formula, symmetry, system, theory, remark, result
diamond cubic Si, Fd-3m, "interstitial C next to interstitial H, charge +1, Cs symmetry, local vibrational mode: the 2nd highest of 7, a bend or wag of H across its bond to C", r²SCAN, -, ¹²C→¹³C isotope shift of the harmonic frequency for the defect's C atom -2.3 cm^-1
monoclinic HfO2, #14, "N_i-N_i associate, charge +4, Ci symmetry, local vibrational mode: the 2nd highest of 5, shared by the defect's N and N", r²SCAN, "its lab check passed, but had no case like this", ¹⁴N → ¹⁵N isotope shift of the harmonic frequency with both defect N atoms substituted -20.8 cm^-1
4H-SiC, P63mc, "C on Si's site next to interstitial H, 4H polytype, charge +1, Cs symmetry, local vibrational mode: the 6th highest of 6, mostly of atoms other than the defect's H and C, in a phonon gap", r²SCAN, "its lab check passed, but had no case like this", change in harmonic wavenumber when one carbon-12 atom 1.53 Å from the defect's carbon is replaced by carbon-13 -11.7 cm^-1
α-quartz SiO2, -, "C_O-N_O associate, charge 0, C1 symmetry, local vibrational mode: the 2nd highest of 2, shared by the defect's C and N, in a phonon gap", r²SCAN, "its lab check passed, but had no case like this", isotopic shift in harmonic frequency on replacing the defect's ¹⁴N with ¹⁵N -7.1 cm^-1; ¹²C→¹³C isotope shift of the harmonic frequency for the defect's C atom -12.0 cm^-1